Pt3Al (Pm-3m), -0.75% uniaxial strain along [111]
functional: MEAM (force field)
lowest optical phonon at the zone centre (negative if imaginary): 128.8 cm⁻¹

rhombohedral WTiS<sub>2</sub>Se<sub>2</sub> (R3m)
functional: rVV10
lowest optical phonon at the zone centre (negative if imaginary): 23.28 cm⁻¹

K2TeBr4I2 (I4/m), -3% biaxial strain in the (001) plane
functional: r²SCAN
lowest optical phonon at the zone centre (negative if imaginary): 17.88 cm⁻¹
mean electronic relative permittivity: 4.310
long-wavelength refractive index (mean over directions): 2.076
birefringence (extraordinary less ordinary index): 0.171

CrB-type VB, under biaxial strain of +1.2% in the (100) plane
functional: PET-OMAD-S (machine-learned potential)
lowest optical phonon at the zone centre (negative if imaginary): 277.1 cm⁻¹

TiSnSe2Te2 (C2/m), on the lattice of HfSnSe2Te2
functional: GGA-PBEsol
lowest optical phonon at the zone centre (negative if imaginary): 38.74 cm⁻¹

tetragonal BeCd<sub>3</sub>Se<sub>4</sub> (I-42m), in the BeZn<sub>3</sub>Se<sub>4</sub> lattice
functional: GGA-PBEsol
lowest optical phonon at the zone centre (negative if imaginary): -29.41 cm⁻¹

ScPt6Al (P4/mmm)
functional: PET-OMat-S (machine-learned potential)
lowest optical phonon at the zone centre (negative if imaginary): 75.19 cm⁻¹

orthorhombic ZrSi<sub>2</sub>CGe<sub>2</sub> (Imm2)
functional: GGA-PBEsol
lowest optical phonon at the zone centre (negative if imaginary): 41.68 cm⁻¹

NaSnAs (P3m1)
functional: GGA-PBEsol
lowest optical phonon at the zone centre (negative if imaginary): 95.54 cm⁻¹

monoclinic SrPbC<sub>4</sub>N<sub>4</sub>S<sub>4</sub> (C2), in the BaPbC<sub>4</sub>N<sub>4</sub>S<sub>4</sub> lattice
functional: r²SCAN
lowest optical phonon at the zone centre (negative if imaginary): 23.05 cm⁻¹

rhombohedral Ga<sub>2</sub>Al<sub>3</sub>PAs<sub>4</sub> (R3m)
functional: r²SCAN
lowest optical phonon at the zone centre (negative if imaginary): 52.65 cm⁻¹

tetragonal ZrTaNb (I4mm)
functional: GGA-PBEsol
lowest optical phonon at the zone centre (negative if imaginary): 131.7 cm⁻¹
resistivity from phonons at 300 K (in the basal plane): 38.06 μΩ cm
resistivity from phonons at 300 K (along c): 68.82 μΩ cm
electron-phonon coupling constant λ: 1.243
electrons' mean free path at 300 K: 1.790 nm

CdGa2SiAs4 (I-42m)
functional: GGA-PBEsol
lowest optical phonon at the zone centre (negative if imaginary): 57.09 cm⁻¹

trigonal BaPb<sub>2</sub>Te<sub>3</sub> (P-3m1)
functional: r²SCAN
lowest optical phonon at the zone centre (negative if imaginary): 30.00 cm⁻¹

HfSe2 (Pbca)
functional: GGA-PBEsol
lowest optical phonon at the zone centre (negative if imaginary): 44.94 cm⁻¹

monoclinic Pb<sub>5</sub>Se<sub>4</sub>Te (C2/m), under uniaxial strain of +1.5% in the [001] direction, other dimensions fixed
functional: GFN1-xTB (tight binding)
lowest optical phonon at the zone centre (negative if imaginary): -64.84 cm⁻¹

tetragonal ScAlN<sub>2</sub> (P4/mmm), (001) plane strained biaxially by +1.6%, remaining dimensions unchanged
functional: PET-MAD-S 1.6 (machine-learned potential)
lowest optical phonon at the zone centre (negative if imaginary): 79.87 cm⁻¹

tetragonal MgGa<sub>2</sub>Se<sub>4</sub> (I-42m)
functional: PET-MAD-S 1.6 (machine-learned potential)
lowest optical phonon at the zone centre (negative if imaginary): 84.55 cm⁻¹

monoclinic GaAl<sub>3</sub>N<sub>3</sub>P (Cm), under biaxial strain of -1.5% in the (010) plane
functional: PET-MAD-S 1.6 (machine-learned potential)
lowest optical phonon at the zone centre (negative if imaginary): 160.1 cm⁻¹

triclinic Cs<sub>3</sub>AuF<sub>6</sub> (P-1), under an applied pressure of 4 GPa
functional: GGA-PBEsol
lowest optical phonon at the zone centre (negative if imaginary): 38.15 cm⁻¹

triclinic AgSnF<sub>6</sub> (P-1)
functional: LDA
remark: doubtful
lowest optical phonon at the zone centre (negative if imaginary): 98.56 cm⁻¹

Zn5S2Te3 (I-4m2)
functional: PET-OMAD-S (machine-learned potential)
lowest optical phonon at the zone centre (negative if imaginary): 43.73 cm⁻¹
mean lattice thermal conductivity at 300 K: 7.882 W/(m K)
lattice thermal conductivity across the c axis at 300 K: 9.193 W/(m K)
mean lattice thermal conductivity at 300 K with a single isotope of each element: 8.099 W/(m K)

3R-YCuO<sub>2</sub>
functional: GGA-PBEsol
lowest optical phonon at the zone centre (negative if imaginary): 121.3 cm⁻¹
mean electronic relative permittivity: 5.027
long-wavelength refractive index (mean over directions): 2.242
birefringence (extraordinary less ordinary index): -0.137

orthorhombic Al<sub>3</sub>P<sub>2</sub>As (C222), under an applied pressure of 4.5 GPa
functional: GGA-PBEsol
lowest optical phonon at the zone centre (negative if imaginary): 92.27 cm⁻¹
mean lattice thermal conductivity at 300 K: 34.17 W/(m K)
mean lattice thermal conductivity at 300 K with a single isotope of each element: 34.17 W/(m K)